MgIr (C2/m) by r2SCAN (remark: metallic, and in good metals electrons carry most of the heat) -> ratio of bulk modulus to shear modulus 2.11, speed of longitudinal sound waves 4.43 km s⁻¹, speed of sound (transverse waves) 2.39 km s⁻¹, average sound speed v<sub>avg</sub> 2.67 km s⁻¹, Debye temp. 320 K, κ<sub>L</sub>,min 0.83 W/mK
Y2Ru3Pd (R-3m) by r2SCAN -> V<sub>zz</sub> at the Pd nucleus -10.6 ×10²¹ V/m², EFG asymmetry parameter η at the Pd site 0.00, absolute value of eQV_zz/h at the palladium nucleus 169 MHz, maximum palladium nuclear quadrupole resonance (NQR) frequency 50.6 MHz
PtPdRuTa (No. 47) by r2SCAN -> avg. Bader vol. (Ta) 12.3 Å³, avg. Bader vol. (Ru) 15.3 Å³, avg. Bader vol. (Pd) 14.8 Å³, avg. Bader vol. (Pt) 17.6 Å³
SrNpN3 (C2/m) by r2SCAN shifted to the HSE06 gap with spin–orbit coupling -> index of refraction at 589 nm approximately perpendicular to the bc-plane 3.03, RI at 589 nm (4° from the c axis) 3.57, refractive index at 589 nm for light polarized along b 3.58
Ga<sub>2</sub>Ca<sub>3</sub>Ge<sub>3</sub> (No. 63) by r2SCAN -> Re(ε) at 633 nm 9.1, imaginary permittivity ε″ at 633 nm 15
AgRhSrGe (No. 129) by r2SCAN -> 4p-projected electron count per Ge site in the occupied bands 3.1, Ge 4p-band center vs. E<sub>F</sub> (occupied states) -3.16 eV
GaRhRuY<sub>2</sub> (No. 44) by r2SCAN -> avg. Bader vol. (Y) 15.7 Å³, avg. Bader vol. (Ru) 25.4 Å³, avg. Bader vol. (Rh) 24.9 Å³, avg. Bader vol. (Ga) 18.0 Å³
GaK (No. 62) by r2SCAN -> plasma frequency ω<sub>p</sub> 2.20 eV, √⟨v_F²⟩ 4.86 ×10⁵ m/s, resistivity–mean free path product (ρλ) 54.4 ×10⁻¹⁶ Ω m², minimum plasma energy ħω_p 0.68 eV, max. plasma freq. 3.68 eV, ρλ along the most favorable axis 20.0 ×10⁻¹⁶ Ω m²